DFT-r2SCAN run on MnPtNi2N in P4/mmm, V substituting for Mn, 1 in 8 finished: mean density of states in a window of roughly ±0.4 eV centred on EF = 0.740 states/eV per atom, spin polarization ratio near the Fermi energy = -24.07 %, total spin magnetic moment of the cell = 1.69 μB, highest spin magnetic moment among all atomic sites = 3.315 μB
MS-PBEl run on (100) AuAgRb2H6 surface in I4/mmm, film thickness 8.7 Å finished: calculated smallest direct gap = 3.203 eV